First-principles data

crystal & symmetry & case & functional & result & experiment \\
\hline
orthorhombic Al₂In₃As₄P & Imm2 & - & SevenNet-0 (machine-learned potential) & G_VRH 23.36 GPa; aggregate Young's modulus Y (VRH) 61.19 GPa; largest normal-mode wavenumber at the simulation cell's Brillouin-zone center 323.9 cm⁻¹; alloy formation enthalpy from the Imm2 parent compounds In₃Al₂As₅ and In₃Al₂P₅ 5.974 meV/atom; Poisson's ratio (Voigt–Reuss–Hill average) 0.310; estimated Vickers hardness (empirical correlation) 3.527 GPa & - \\
tetragonal iron hemiboride & I4/mcm & - & DFT (PBEsol) & cell length a 4.984 Å; unit-cell edge length c 4.157 Å; crystal density 7.881 g/cm3; average nearest-neighbour interatomic distance 2.113 Å; minimum interatomic distance 2.078 Å & a = 5.109, c = 4.249 Å, density 7.3 g/cm³ (tetragonal) \\
monoclinic magnesium metasilicate (001) surface & C2/m & slab thickness = 22.1 Å & revPBE & ionization energy 5.77 eV & - \\
MgNi2Ga & Fm-3m & (110) surface, 8.3 Å film & DFT (PBEsol) & work function 4.27 eV & - \\